According to PBEsol, CaCdO2 in R-3m has a hole mass (harmonic mean over directions) of 0.774 m_e, a shear modulus (Hill average) of 56.49 GPa, a Young's modulus (Hill average) of 147.9 GPa, an elastic constant C11 of 219.4 GPa and an elastic constant C12 of 92.51 GPa.
At the TM level, K2Na2TiTe4 in C222 shows a hole mass (harmonic mean over directions) of 0.981 m_e.